With ωB97M-V//ωB97X-D3(BJ), we obtain for the gas-phase protolysis BCl3 + HCOOH → BCl2OCHO + HCl (remark: this method missed its lab check on activation energies) an activation enthalpy at 298 K (from separated reactants, singlet path) of -9.2 kJ/mol.

With r2SCAN-D4//PBE0-D3(BJ), we obtain for the gas-phase reaction SiF2(CH3)2 → SiF(CH2)(CH3) + HF (remark: the same calculation in ωB97M-V missed its lab check on main-group barriers; the saddle lies below the separated products) an activation enthalpy at 298 K (one step) of 359.1 kJ/mol.

With PBE0-D3(BJ)//ωB97X-D3(BJ), we obtain for the gas-phase protolysis MoCl4 + CH3OH → Mo(CH3O)Cl3 + HCl (remark: the same calculation in ωB97M-V missed its lab check on activation energies; the saddle lies below the separated products) an activation enthalpy at 298 K (from separated reactants, triplet path) of -4.2 kJ/mol.

Calculations on the gas-phase reaction Si(OCH3)3(CH2CH2CH3) + SiF(OH)(OSiH3)2 → Si(OCH3)2(CH2CH2CH3)(OSiF(OSiH3)2) + CH3OH (second reactant: a molecular model of a silanol beside a fluoride; surface modeled: silica) with r2SCAN-D4//ωB97X-D3(BJ) (remark: not checked against measurements) yield an activation enthalpy at 298 K (from separated reactants, singlet path) of 45.3 kJ/mol.

With CCSD(T)//PBE0-D3(BJ), we obtain for the gas-phase reaction Rh(iPr-amd)(C2H4)2 + NH3 → Rh(NH2)(C2H4)2 + HiPr-amd (iPr-amd: N,N'-diisopropylacetamidinato) (remark: not checked against measurements; the saddle lies below the separated products; the barrier from the reactants' complex may be much higher) an activation enthalpy at 298 K (one step, from separated reactants) of 10.5 kJ/mol.

Calculations on the gas-phase reaction CoCp(CO) + HOSiH2OSiH2OH → CoH(OSiH2OSiH2OH)Cp(CO) (second reactant: a molecular model of a pair of neighbouring silanols; surface modeled: silica) with r2SCAN-D4//ωB97X-D3(BJ) (remark: not checked against measurements; a proton relay through the neighboring OH wasn't searched, and can be far lower) yield an activation enthalpy at 298 K (from separated reactants, singlet path) of 26.0 kJ/mol.

With CCSD(T)//ωB97X-D3(BJ), we obtain for the gas-phase oxygen transfer WOCl4 + CO → WCl4 + CO2 (remark: the same calculation in ωB97M-V missed its lab check on activation energies; part of the path wasn't followed, so the barrier may be higher; a far lower saddle may exist; strong spin-orbit coupling is left out; its basis overbinds saddles with such heavy atoms, so the barrier is probably too low) an activation enthalpy at 298 K (from separated reactants, singlet path) of 170.3 kJ/mol.

With r2SCAN-D4//ωB97X-D3(BJ), we obtain for the gas-phase reaction MoOCl4 + Si(OCH3)(OSiH3)3 → MoO(CH3O)Cl3 + SiCl(OSiH3)3 (second reactant: a molecular model of a methoxy group; surface modeled: silica) (remark: not checked against measurements) an activation enthalpy at 298 K (from separated reactants, singlet path) of 44.1 kJ/mol.

With r2SCAN-D4//ωB97X-D3(BJ), we obtain for the addition reaction WO$_2$Cl$_2$ + CH$_4$ → W(CH$_3$O)(OH)Cl$_2$ in the gas phase (remark: not checked against measurements; strong spin-orbit coupling is left out) an activation enthalpy at 298 K (from separated reactants, singlet path) of 365.8 kJ/mol.

With ωB97M(2)//PBE0-D3(BJ), we obtain for the gas-phase reaction As(NMe2)3 + H2O → As(NMe2)2(OH) + HNMe2 (remark: not checked against measurements; the barrier from the reactants' complex may be much higher) an activation enthalpy at 298 K (one step, from separated reactants) of 72.9 kJ/mol.

With CCSD(T)//PBE0-D3(BJ), we obtain for the gas-phase reaction ZnMe(NEtMe) → ZnMe(NHMe) + C2H4 (remark: not checked against measurements) an activation enthalpy at 298 K (one step) of 263.1 kJ/mol.

Calculations on the gas-phase reaction GeCl3(NHMe) → GeHCl3 + HN=CH2 with PBE0-D3(BJ) (remark: not checked against measurements) yield an activation enthalpy at 298 K (one step) of 309.8 kJ/mol and an activation entropy at 298 K and 1 bar (one step) of -13 J/(mol K).